Simulation summary

- CrUI6 [C2/m, #12]: r²SCAN+U+rVV10 shifted to the HSE06 gap calculated blueshift of the absorption onset from the bandgap 0.02 eV, energy at which direct absorption first reaches 10 per micrometre 1.63 eV, coefficient of direct absorption for 589 nm light 2.7 per μm, ideal solar cell efficiency for a 0.5 μm thick absorber with direct absorption only 28.4 %
- KTlRuF6 [I-4m2, #119]: r²SCAN shifted to the HSE06 gap calculated blueshift of the absorption onset from the bandgap 0.02 eV, energy at which direct absorption first reaches 10 per micrometre 6.48 eV, coefficient of direct absorption for 589 nm light 0.00 per μm, ideal solar cell efficiency for a 0.5 μm thick absorber with direct absorption only 1.7 %
- MnSnGeO6 [P42nm, #102]: r²SCAN+U shifted to the HSE06 gap calculated blueshift of the absorption onset from the bandgap 0.97 eV, energy at which direct absorption first reaches 10 per micrometre 3.84 eV, coefficient of direct absorption for 589 nm light 0.00 per μm, ideal solar cell efficiency for a 0.5 μm thick absorber with direct absorption only 2.4 %
- SrBi2Se4 [Cmcm]: r²SCAN+rVV10 shifted to the HSE06 gap calculated blueshift of the absorption onset from the bandgap 0.28 eV, energy at which direct absorption first reaches 10 per micrometre 2.06 eV, coefficient of direct absorption for 589 nm light 11 per μm, ideal solar cell efficiency for a 0.5 μm thick absorber with direct absorption only 26.2 %
- sodium phosphide [P63cm, #185]: r²SCAN shifted to the HSE06 gap calculated blueshift of the absorption onset from the bandgap 0.05 eV, energy at which direct absorption first reaches 10 per micrometre 2.46 eV, coefficient of direct absorption for 589 nm light 7.7 per μm, ideal solar cell efficiency for a 0.5 μm thick absorber with direct absorption only 30.1 %
- LaTeCl [P4/nmm, #129]: r²SCAN shifted to the HSE06 gap + spin-orbit coupling calculated blueshift of the absorption onset from the bandgap 0.68 eV, energy at which direct absorption first reaches 10 per micrometre 2.60 eV, coefficient of direct absorption for 589 nm light 2.7 per μm, ideal solar cell efficiency for a 0.5 μm thick absorber with direct absorption only 16.8 %
- Rb3PaSe8 [I-42m]: r²SCAN+rVV10 shifted to the HSE06 gap calculated blueshift of the absorption onset from the bandgap 0.07 eV, energy at which direct absorption first reaches 10 per micrometre 2.42 eV, coefficient of direct absorption for 589 nm light 0.00 per μm, ideal solar cell efficiency for a 0.5 μm thick absorber with direct absorption only 16.5 %
- LiInSn2Br6 [R3, #146]: r²SCAN+rVV10 shifted to the HSE06 gap calculated blueshift of the absorption onset from the bandgap 0.12 eV, energy at which direct absorption first reaches 10 per micrometre 3.16 eV, coefficient of direct absorption for 589 nm light 0.00 per μm, ideal solar cell efficiency for a 0.5 μm thick absorber with direct absorption only 13.1 %